We ran HSE06 on Pb3ZnSSe3 (Amm2) (at 1.5 GPa) and found that its V/N is 27 Å³ per atom.